First-principles data

formula; symmetry; case; method; remark; result
Zn₄SeSPo₂; I4̄; uniaxial strain ∥ [110]: +1%; DFT-HSE06; without LO-TO splitting; ω_max(Γ) 274 cm^-1
Na₂SiS₃; Cmc2₁; -; SCAN0; -; calculated band gap E_g 5.1 eV
TiAuIn; F-43m; +3% biaxial strain in the (001) plane, other dimensions held; PET-OMAD-S+D3(BJ) (machine-learned potential); -; "E_strain 29.29 meV per atom; mean biaxial stress (tension positive) 7.152 GPa"
SnPtS₂Se₂; P3̄m1; (0001) in-plane biaxial strain of +2%; rev-vdW-DF2; doubtful: it relaxed to a cell whose proportions differ from the given one's by over 8%; "density of states within about 0.2 eV of the Fermi energy 0.167 states/eV per atom; E_strain 7.010 meV per atom; mean biaxial stress (tension positive) 2.458 GPa"
Mo₂GaC; R3m; -; r²SCAN+rVV10; -; "density of states within about 0.2 eV of the Fermi energy 0.480 states/eV per atom; average Fermi velocity 4.818 10⁵ m/s"
TiNbCr4; F-43m; -; MACE-MPA-0 (machine-learned potential); without LO-TO splitting; ω_max(Γ) 313 cm^-1
Ag₂ZnPbS₄; I4̄; -; DFT (LDA); -; lowest q = 0 optical phonon frequency ν_opt (minus sign if imaginary) 33.96 cm^-1
Be₂HF₃; C2; -; DFT-HSE06; -; "volumetric mass density 1.722 g/cm^3; mean distance to the closest neighbouring atom 1.494 Å; unit-cell parameter a 7.881 Å; unit-cell edge length b 4.715 Å; lattice parameter c 4.527 Å; conventional unit cell angle β 119.4 degrees"